[OFR2] PtTeSe4 (C2/m): density of states N(E) averaged over approximately EF ± 0.2 eV = 0.378 states/eV per atom